- 2H-MoS2 (P63/mmc), K on Mo's site: DD-RSH-CAM (remark: not converged with the cell's size; a lower state may be missing) zero phonon line (electron capture at charge -1) 0.74 eV, classical barrier to nonradiative capture (electron capture at charge -1) 0.47 eV, emission peak if radiative (electron capture at charge -1) 0.57 eV
- ferroelectric lithium tantalate, C_i defect: r²SCAN with HSE06 band edges (remark: a lower state may be missing) zero phonon line (hole capture at charge -1) 4.11 eV, relaxation energy (hole capture at charge -1) 1.15 eV, mean phonon energy (hole capture at charge -1) 89 meV, lower bound on the Huang Rhys factor (hole capture at charge -1) 13.0, classical barrier to nonradiative capture (hole capture at charge -1) 1.90 eV, emission width at 300 K (hole capture at charge -1) 0.78 eV
- tetragonal magnesium fluoride, Pt_i defect: DD-RSH-CAM (remark: a lower state may be missing; this method missed its lab check on levels) zero phonon line (hole capture at charge +1) 7.24 eV, relaxation energy (hole capture at charge +1) 2.86 eV, mean phonon energy (hole capture at charge +1) 51 meV, lower bound on the Huang Rhys factor (hole capture at charge +1) 56.3, classical barrier to nonradiative capture (hole capture at charge +1) 1.68 eV, emission peak if radiative (hole capture at charge +1) 4.38 eV
- Si2CN4 (silicon carbodiimide nitride) (Aea2, no. 41), La_C defect: r²SCAN with HSE06 band edges + a polaron self-interaction correction (remark: this method missed its lab check on levels) zero phonon line (electron capture at charge 0) 3.08 eV, relaxation energy (electron capture at charge 0) 1.02 eV, mean phonon energy (electron capture at charge 0) 91 meV, lower bound on the Huang Rhys factor (electron capture at charge 0) 11.2, classical barrier to nonradiative capture (electron capture at charge 0) 1.03 eV, emission width at 300 K (electron capture at charge 0) 0.74 eV
- MgZnSe2 (P-4m2), Pd on Zn's site, an ordered alloy: DD-RSH-CAM zero phonon line (hole capture at charge -1) 1.91 eV, relaxation energy (hole capture at charge -1) 0.36 eV, mean phonon energy (hole capture at charge -1) 28 meV, lower bound on the Huang Rhys factor (hole capture at charge -1) 12.9, classical barrier to nonradiative capture (hole capture at charge -1) 1.64 eV, emission peak if radiative (hole capture at charge -1) 1.55 eV
- HfSiO4 (I41/amd), Nb on Si's site: r²SCAN with HSE06 band edges (remark: this method missed its lab check on levels) zero phonon line (hole capture at charge 0) 4.84 eV, relaxation energy (hole capture at charge 0) 1.12 eV, mean phonon energy (hole capture at charge 0) 80 meV, lower bound on the Huang Rhys factor (hole capture at charge 0) 14.1, classical barrier to nonradiative capture (hole capture at charge 0) 3.07 eV, emission width at 300 K (hole capture at charge 0) 0.74 eV
- GaAl3P4 (P-43m), interstitial N, an ordered alloy: DFT-HSE06 (remark: a lower state may be missing; this method missed its lab check on levels) zero phonon line (hole capture at charge -1) 1.49 eV, relaxation energy (hole capture at charge -1) 0.58 eV, mean phonon energy (hole capture at charge -1) 54 meV, lower bound on the Huang Rhys factor (hole capture at charge -1) 10.7, classical barrier to nonradiative capture (hole capture at charge -1) 0.36 eV, emission peak if radiative (hole capture at charge -1) 0.91 eV
- ordered Hf0.5Zr0.5O2 (P21, no. 4), Re_Zr defect, alloy with an ordered atomic arrangement: DFT-HSE06 zero phonon line (hole capture at charge 0) 3.04 eV, relaxation energy (hole capture at charge 0) 1.30 eV, mean phonon energy (hole capture at charge 0) 65 meV, lower bound on the Huang Rhys factor (hole capture at charge 0) 20.0, classical barrier to nonradiative capture (hole capture at charge 0) 0.58 eV, emission peak if radiative (hole capture at charge 0) 1.74 eV
- Al7BN8 (Cm), interstitial C, an ordered alloy: r²SCAN with HSE06 band edges (remark: a lower state may be missing) zero phonon line (electron capture at charge +2) 2.64 eV, relaxation energy (electron capture at charge +2) 0.95 eV, mean phonon energy (electron capture at charge +2) 132 meV, lower bound on the Huang Rhys factor (electron capture at charge +2) 7.2, classical barrier to nonradiative capture (electron capture at charge +2) 0.75 eV, emission width at 300 K (electron capture at charge +2) 0.84 eV
- 2H-molybdenum ditelluride (P63/mmc, no. 194), Ce_Mo defect: DD-RSH-CAM (remark: not checked against measurements) zero phonon line (hole capture at charge -2) 0.59 eV, relaxation energy (hole capture at charge -2) 0.08 eV, emission peak if radiative (hole capture at charge -2) 0.50 eV, emission width at 300 K (hole capture at charge -2) 0.15 eV
- luzonite Ga0.75Al0.25As (P-43m, no. 215), Pd_Al defect, alloy with an ordered atomic arrangement: r²SCAN with HSE06 band edges zero phonon line (electron capture at charge 0) 0.93 eV
- ordered Ga0.5Al0.5Sb (P-4m2, no. 115), Ir_Ga defect, alloy with an ordered atomic arrangement: r²SCAN+rVV10 with HSE06 band edges (remark: a lower state may be missing) zero phonon line (electron capture at charge +1) 0.65 eV